Simulation summary

r²SCAN+rVV10 run on polar o-ZrO2 with 6.25% of the cations replaced by Sc and 1.56% of the O sites left vacant as compensation, (111)-oriented film, ε = -3% (biaxial), one Zr30Sc2O63 special quasirandom structure, monodomain, x1 along the long cell axis, x3 along P referenced to fluorite (remark: not checked against measurements) finished: stiffness matrix element C11 = 418 GPa, stiffness matrix element C22 = 395 GPa, stiffness matrix element C33 = 376 GPa, stiffness matrix element C23 = 135 GPa, stiffness matrix element C13 = 146 GPa, stiffness matrix element C12 = 190 GPa
r²SCAN+rVV10 run on As2Se3 (amorphous), reaction As-As + H2O → As-OH + H-As of one molecule with one As-As bond, at one 2.52 Å bond picked for a low transition state, with the attacked As bonded to 2 Se and 1 As, and the leaving As to 2 Se and 1 As at angles of 86° and 96° to the bond, in the product (remark: a learned potential made the glass; other bonds change too) finished: atoms-in-molecules (AIM) charge on the As undergoing attack = 0.97 e, Bader charge on the leaving As atom = 0.61 e, net Bader charge on the reacting molecule's O = -1.19 e, transferred-H Bader charge = -0.22 e
DD-PBE0 run on H at an interstitial site in amorphous In-Ga-Zn oxide (In:Ga:Zn = 5:1:3 at. ratio), 168-atom model no. 5 (remark: a learned potential made the glass; the activation energy is too high, to judge by measurements) finished: migration energy for long-range transport measured from the global-minimum site, charge state +1 = 1.68 eV
r²SCAN-D4//ωB97X-D3(BJ) run on the gas-phase dissociation TiF4(SMe2) → TiF4 + Me2S (remark: not checked against measurements) finished: BDE(0 K) = 0.58 eV
rev-vdW-DF2 run on atomic H adsorbed on Co/Si-terminated CoSi(100) precovered with 20.5 Co per nm², 1.17 nm² cell finished: net QTAIM charge on the adsorbate = -0.29 e, adsorption-induced work function change = -0.02 eV, highest adsorbate normal-mode frequency (harmonic approximation) = 1176 1/cm
PBEsol on r²SCAN geometries run on substitutional La on the Ta site in amorphous Ta2N, averaged over the different sites (remark: not checked against measurements; a learned potential made the glass; only 1 site gave a value; sites were chosen for an easy hop of the host's atom) finished: defect-pair binding energy with a neighbouring V_Ta (positive: attractive, negative: repulsive) = 2.66 eV
LDA run on Sc,Ta-codoped polar orthorhombic ZrO2 (Pca2₁) with 6.25% Sc and 6.25% Ta on the cation sites, σ = 0, Zr28Sc2Ta2O64 SQS (one configuration), homogeneous P reversal through Pbcm, O anions traversing the metal planes (remark: the same calculation in r2SCAN+rVV10 missed its lab check; real films switch at far lower fields) finished: intrinsic coercive field for forward switching, from the steepest slope of the energy path = 14.7 MV/cm, Ec,int from the path's maximum slope, backward direction = 14.7 MV/cm
r²SCAN+rVV10 run on a free-standing (100) film of 6 cation layers cut from antipolar orthorhombic (Pbca) HfO2, indexed on a 10.0 × 5.2 × 5.0 Å cell, with 2 × (O replaced by 2 F) on each face per 26 Å² cell (remark: not checked against measurements) finished: γ_surf (mean of both faces, relative to the crystal and free HF and H2O at 0 K) = -0.95 J/m^2, total energy referenced to the monoclinic (P21/c) bulk crystal and isolated HF and H2O at T = 0 K = -236.2 meV per cation, bulk energy of the parent phase with respect to monoclinic P21/c bulk = 24.0 meV per cation, ΔE_rxn per O exchanged for 2 F (clean-slab reference, HF consumed, H2O formed, negative if favored) = -2.726 eV, abs(E_vac(top face) − E_vac(bottom face)) = 0.00 eV, ionization energy shift with respect to the bare film (referenced to the bulk band edge, average of both faces) = -0.09 eV
scalar-relativistic LDA run on isolated K⁰–Ir⁰ atom pair, lowest-lying state found, central collision (b = 0), energy in the centre-of-mass frame (remark: not checked against measurements) finished: distance of closest approach r0 at E = 300 eV = 0.842 angstrom, distance of closest approach r0 at E = 1000 eV = 0.615 angstrom, distance of closest approach r0 at E = 3000 eV = 0.4358 angstrom
PBEsol run on Q³ α-cristobalite SiO2(101) surface (4.9 SiOH nm⁻²), band of the Si-O stretch of OH bonded to Si (mixed with the motion of the slab's own bonds; 2 modes per cell) at the reacting site before the step Hf-O-H* + SiCl4 → Hf-O-SiCl3* + HCl (earlier: HfCl4 binds at O-H and loses Cl as HCl, then H2O replaces the grafted group's Cl with OH, releasing HCl (three times)), cell area 1.6 nm² finished: avg. bond length (stretching bonds) = 1.623 angstrom
r²SCAN on HSE06 geometries run on c-Si, Re interstitial (Re_i), charge -1, spin 1, about Td symmetry, nucleus: Si with 4 Si at 2.31 to 2.35 Å, 4.76 Å from the atom with the most spin, mean of 4 alike (remark: sensitive to the k-mesh) finished: ∫(ρ↑ − ρ↓) dV over the atom's Voronoi cell = 0.011 electrons
PBE0-D3(BJ)/SMD//B3LYP-D4 with no outer waters and a literature proton hydration energy run on aqueous acid–base equilibrium [Au(OH)(H2O)] ⇌ H⁺ + [Au(OH)2]⁻ (remark: the same calculation in ωB97M-V/SMD missed its lab check; the method's mean absolute error on like measurements is 4.1 log units) finished: pK_a at 25 °C = 7.9
ωB97X-D3(BJ) run on gaseous InMe3(PMe3)⁺, doublet, cation of: trimethyl(trimethylphosphine)indium finished: maximum Hirshfeld α − β electron population of any one Me ligand = 0.81, Hirshfeld spin population of coordinated trimethylphosphine = 0.01
r²SCAN run on Te-doped 3C-SiC (F-43m, 4.5×10²⁰ cm⁻³, 0.926% of Si sites substituted), neutral dopants in a periodic supercell, undoped r2SCAN lattice parameters, without SOC (remark: not checked against measurements) finished: EF relative to the CB edge (undoped host, rigid bands, equal number of added electrons) = 0.468 eV, N(EF) of the undoped host with rigid bands filled to the same electron concentration = 3.1e+21 per eV per cm³
transition-state theory with Eckart tunneling on PBE0-D3(BJ)//ωB97X-D3(BJ) run on SnCl4 + SiH3 → SnCl3 + SiH3Cl (abstraction, gas phase) (remark: overstated, as the saddle lies below the reactants) finished: log10 of the high-pressure-limit rate constant (cm³ molecule⁻¹ s⁻¹) at 100 °C = -12.6, log10 of the high-pressure-limit rate constant (cm³ molecule⁻¹ s⁻¹) at 200 °C = -12.7, log10 of the high-pressure-limit rate constant (cm³ molecule⁻¹ s⁻¹) at 300 °C = -12.7, log10 of the high-pressure-limit rate constant (cm³ molecule⁻¹ s⁻¹) at 400 °C = -12.7
ωB97M-V/SMD//B3LYP-D4 run on the fourth transition state in the aqueous cleavage of the Si-N bond of Si(NHSiH3)(OSiH3)(OH)-NHSiH3 (a cluster model of silicon oxynitride) by acid hydrolysis with H3O⁺, 3 further explicit waters, etchant at 1 mol/L, associative path; at this point: Si-N breaks finished: Si-N WBO (bond to leaving group) = 0.15, IAO partial charge of the central Si = 1.88 e, IAO partial charge of the leaving nitrogen atom = -0.99 e